monoclinic ZrO2 (space group P21/c), F on O's site next to Y on Zr's site, in its lowest form at each charge; HSE06 (remark: the supercell may bias an open shell's anisotropy; not checked against measurements); CTL (+1/0) referenced to the valence band edge, cell volume changed hydrostatically by -1.5% 0.312 eV; CTL (+1/0) referenced to the valence band edge, cell volume changed hydrostatically by +1.5% 0.315 eV; CTL (+1/0) referenced to the valence band edge, -2% in-plane biaxial strain on (001) 0.337 eV; CTL (+1/0) referenced to the valence band edge, +2% in-plane biaxial strain on (001) 0.323 eV; Fermi level above E_V at which the stable charge state changes between +1 and 0, at -1% strain under uniaxial stress along [100] 0.320 eV; Fermi level above E_V at which the stable charge state changes between +1 and 0, at +1% strain under uniaxial stress along [100] 0.286 eV
4H-SiC (space group P63mc), Sc-on-Si substitution paired with interstitial C, in its lowest form at each charge; HSE06 (remark: not checked against measurements); CTL (0/-1) referenced to the valence band edge, cell volume changed hydrostatically by -1.5% 2.040 eV; CTL (0/-1) referenced to the valence band edge, cell volume changed hydrostatically by +1.5% 2.035 eV; CTL (0/-1) referenced to the valence band edge, -2% in-plane biaxial strain on (001) 1.832 eV; CTL (0/-1) referenced to the valence band edge, +2% in-plane biaxial strain on (001) 2.039 eV; (0/-1) charge transition level above the VBM at -1% strain under uniaxial stress along [100], most favorable defect orientation 1.950 eV; (0/-1) charge transition level above the VBM at +1% strain under uniaxial stress along [100], most favorable defect orientation 2.024 eV